First-principles data

Crystal, Case, Functional, Remark, Result
wet-etch step in which aqueous H₂F₃⁻ breaks the Si-O bond of the SiO₂ cluster model Si(OSiH₃)₂(OH)-OH, "explicit solvation by 3 further H2O, 1 mol dm⁻³ etchant, by an associative mechanism", ωB97M-V/C-PCM//B3LYP-D4, this method missed its lab check; the change with temperature is unreliable, common logarithm of the transition-state theory (TST) rate per bond per second in 1 molar etchant at 80 °C 4.0
"the aqueous cleavage of the Si-O bond of Si(OH)-O at a corner of the cube Si8O12, whose other corners bear H (a cluster model of SiO2) by F⁻", "3 further explicit waters, etchant at 1 mol/L, associative path", ωB97M-V/C-PCM//B3LYP-D4, this method missed its lab check; the change with temperature is unreliable, common logarithm of the transition-state theory (TST) rate per bond per second in 1 molar etchant at 80 °C 2.5
aqueous cleavage of the Si-O bond of Si(CH3)2-O in the ring Si(CH3)2O(SiH2O)3 (a cluster model of a low-k organosilicate) by water (helped by H3PO4), "direct mechanism with no adduct intermediate, 3 additional explicit waters, etchant concentration 1 mol/L", ωB97M-V/C-PCM//B3LYP-D4, this method missed its lab check; the change with temperature is unreliable, common logarithm of the transition-state theory (TST) rate per bond per second in 1 molar etchant at 80 °C -5.4; common logarithm of the transition-state theory (TST) rate per bond per second in 1 molar etchant at 160 °C -3.8
H₃O⁺-assisted cleavage of the Ti–N bond in TiF₃-NHTi(OH)₃ (a model cluster for the oxidized titanium nitride surface) by HF in water, "with 3 extra waters treated explicitly, 1 mol L⁻¹ preassembled etchant, metal first coordinates the incoming group", r2SCAN-D4/SMD//B3LYP-D4, "this method missed its lab check; the change with temperature is unreliable; the metal has fewer neighbors than in many solids, so may react far more easily than its film; the metal may hold too few waters; ωB97M-V's barriers on metals are below measured ones; forms with a further bridge, which can be much lower, were left out", "log10 k (Eyring, per bond, k in s⁻¹, 80 °C, 1 M preassociated etchant) 8.0"
H₃PO₄-induced splitting of Ga(OH)F(H₂O)-OGa(OH)₂(H₂O) (Ga₂O₃ model cluster) at its Ga–O bond under aqueous conditions, "3 additional explicit H₂O, etchant at 1 mol L⁻¹, path starting with binding of the new group at the metal center", r2SCAN-D4/SMD//B3LYP-D4, "this method missed its lab check; the change with temperature is unreliable; the metal has fewer neighbors than in many solids, so may react far more easily than its film; the metal may hold too few waters; ωB97M-V's barriers on metals are below measured ones; forms with a further bridge, which can be much lower, were left out", common logarithm of the transition-state theory (TST) rate per bond per second in 1 molar etchant at 80 °C 5.1; common logarithm of the transition-state theory (TST) rate per bond per second in 1 molar etchant at 160 °C 6.5
the aqueous cleavage of the Sc-N bond of ScF2(H2O)-NHSc(OH)2(H2O) (a cluster model of ScN) by HF with H3O⁺, "3 further explicit waters, etchant at 1 mol/L, its parts already together, a path on which the metal first binds the new group", r2SCAN-D4/SMD//B3LYP-D4, "this method missed its lab check; the change with temperature is unreliable; the metal has fewer neighbors than in many solids, so may react far more easily than its film; the metal may hold too few waters; ωB97M-V's barriers on metals are below measured ones; forms with a further bridge, which can be much lower, were left out", "log10 k (Eyring, per bond, k in s⁻¹, 80 °C, 1 M preassociated etchant) 5.3"
"SiH₂(OH)-GeH₃ Si-Ge bond oxidation by peracetic acid (PAA) with HF in water, cluster model of SiGe", "3 extra explicit H2O, preassociated etchant at 1 mol/L, multistep oxidation", PBE0-D3(BJ)/SMD//B3LYP-D4, this method missed its lab check; the change with temperature is unreliable; ωB97M-V's barriers for Ge and SiGe are far above those from measured etch rates, "log10 k (Eyring, per bond, k in s⁻¹, 80 °C, 1 M preassociated etchant) -0.5"
aqueous scission of the germanium–silicon bond in GeH(OH)₂-SiH₃ (a molecular model for SiGe) by HF in the presence of H₃O⁺, "associative mechanism, 3 additional explicit waters, preformed etchant complex at 1 mol/L", r2SCAN-D4/SMD//B3LYP-D4, this method missed its lab check; the change with temperature is unreliable; ωB97M-V's barriers for Ge and SiGe are far above those from measured etch rates, "log10 k (Eyring, per bond, k in s⁻¹, 80 °C, 1 M preassociated etchant) -12.6"
aqueous cleavage of the Si-O bond of Si(CH₂OH)(OH)₂-OSiH₃ (a cluster model of a low-k film or a silane's monolayer) by H₃PO₄, "explicit solvation by 3 further H2O, 1 mol dm⁻³ etchant, by an associative mechanism", r2SCAN-D4/SMD//B3LYP-D4, this method missed its lab check; the change with temperature is unreliable, common logarithm of the transition-state theory (TST) rate per bond per second in 1 molar etchant at 80 °C 2.8; common logarithm of the transition-state theory (TST) rate per bond per second in 1 molar etchant at 160 °C 2.7
"aqueous cleavage of the Ga-O bond of Ga(OH)2(H2O)-OZn(OH)(H2O)2 (a cluster model of an oxide of In, Ga, Zn or Sn, such as IGZO or ITO) by HF with H3O⁺", "with 3 extra waters treated explicitly, 1 mol L⁻¹ preassembled etchant, metal first coordinates the incoming group", r2SCAN-D4/SMD//B3LYP-D4, "this method missed its lab check; the change with temperature is unreliable; the metal has fewer neighbors than in many solids, so may react far more easily than its film; the metal may hold too few waters; ωB97M-V's barriers on metals are below measured ones; forms with a further bridge, which can be much lower, were left out", "log10 k (Eyring, per bond, k in s⁻¹, 80 °C, 1 M preassociated etchant) 7.6"
"aqueous Si(SiH₃)₃–Cl + F⁻ reaction (Si–Cl scission, cluster model of Si after halogen etching)", "A-type (associative) path, +1 explicit H2O, 1 M etchant", ωB97M-V/C-PCM//B3LYP-D4, "this method missed its lab check; the change with temperature is unreliable; rough, as its top isn't a saddle; with so few waters the barrier may be far off", common logarithm of the transition-state theory (TST) rate per bond per second in 1 molar etchant at 80 °C 7.8
the aqueous cleavage of the Ga-N bond of GaCl2(H2O)-NH2 (a cluster model of GaN) by HF, "3 further explicit waters, etchant at 1 mol/L, a path on which the metal first binds the new group", PBE0-D3(BJ)/SMD//B3LYP-D4, "this method missed its lab check; the change with temperature is unreliable; the metal has fewer neighbors than in many solids, so may react far more easily than its film; the metal may hold too few waters; ωB97M-V's barriers on metals are below measured ones", common logarithm of the transition-state theory (TST) rate per bond per second in 1 molar etchant at 80 °C 5.1
aqueous cleavage of the Si-Si bond of SiH2-SiH2 in the ring SiH2(SiH2)4 (a cluster model of amorphous silicon) by HF, "direct mechanism with no adduct intermediate, 3 additional explicit waters, etchant concentration 1 mol/L", PBE0-D3(BJ)/SMD//B3LYP-D4, this method missed its lab check; the change with temperature is unreliable, common logarithm of the transition-state theory (TST) rate per bond per second in 1 molar etchant at 80 °C -4.5
Ge–Ge bond rupture on HF₂⁻ attack in aqueous medium (germanium represented by the cluster GeH₂(GeH₃)–GeH₃), "direct mechanism with no adduct intermediate, 6 additional explicit waters, etchant concentration 1 mol/L", PBE0-D3(BJ)/SMD//B3LYP-D4, "this method missed its lab check; the change with temperature is unreliable; rough, as its top isn't a saddle; ωB97M-V's barriers for Ge and SiGe are far above those from measured etch rates", common logarithm of the transition-state theory (TST) rate per bond per second in 1 molar etchant at 80 °C -11.6
"Si(NH₂)₂(OH)-NHSiH₃ + H2O reaction in aqueous solution (Si–N cleavage, silicon nitride cluster model)", "pure water, 2 explicit water molecules added, via the associative pathway", ωB97M-V/C-PCM//B3LYP-D4, this method missed its lab check; the change with temperature is unreliable; ωB97M-V's Si-N barriers are far below those from measured etch rates, log10(k_Eyring/s⁻¹) per bond at 80 °C in pure water 0.9; log10(k_Eyring/s⁻¹) per bond at 160 °C in pure water 1.4
Si-Si cleavage by HF₂⁻(aq) in silicon modeled as the SiH₃-SiH₃ cluster, "explicit solvation by 4 further H2O, 1 mol dm⁻³ etchant, by an associative mechanism", PBE0-D3(BJ)/SMD//B3LYP-D4, this method missed its lab check; the change with temperature is unreliable, common logarithm of the transition-state theory (TST) rate per bond per second in 1 molar etchant at 80 °C -2.9